TaAl2 in Pnma
functional: DFT (r2SCAN)
lattice parameter along the a axis: 5.672 Å
b: 3.827 Å
unit-cell parameter c: 8.848 Å

Hf5Fe2Au in I4/mcm, Zr substituting for Hf (14-fold site), 1 in 20
functional: DFT (r2SCAN)
lattice parameter along the a axis: 7.199 Å
unit-cell parameter c: 11.32 Å
⟨dNN⟩ (dopant site, 14-fold coordination): 3.012 Å
change in average atomic volume: 0.182 %

orthorhombic Ba5Pt2In in Fmmm, no. 69
functional: DFT (r2SCAN)
lattice parameter along the a axis: 12.21 Å
b: 12.21 Å
unit-cell parameter c: 16.13 Å

orthorhombic WMoGeSi3 in Cmcm, no. 63
functional: DFT (r2SCAN)
lattice parameter along the a axis: 4.575 Å
b: 7.898 Å
unit-cell parameter c: 9.163 Å

orthorhombic InGa3AsBi3 in Amm2, no. 38
functional: DFT (r2SCAN)
lattice parameter along the a axis: 4.443 Å
b: 8.871 Å
unit-cell parameter c: 12.61 Å
density: 6.853 g cm⁻³
mean NN distance: 2.631 Å
average distance from As to its 4 nearest neighbors: 2.603 Å

orthorhombic Zr3MoSi2 in Pmc21, no. 26, Mn_{Mo}, 1 in 4
functional: DFT-PBEsol
lattice parameter along the a axis: 3.455 Å
b: 9.017 Å
unit-cell parameter c: 6.912 Å
⟨dNN⟩ (dopant site, 4-fold coordination): 2.636 Å
change in average atomic volume: -0.071 %

CdZn3Se4 in P-4m2, Sb substituting for Se (next to 4 Zn), 1 in 16
functional: DFT (r2SCAN)
lattice parameter along the a axis: 4.067 Å
unit-cell parameter c: 11.84 Å
⟨dNN⟩ (dopant site, 4-fold coordination): 2.585 Å
change in average atomic volume: 1.347 %

In2S2Se in Cm
functional: hybrid DFT (HSE06)
lattice parameter along the a axis: 14.86 Å
b: 14.87 Å
unit-cell parameter c: 13.68 Å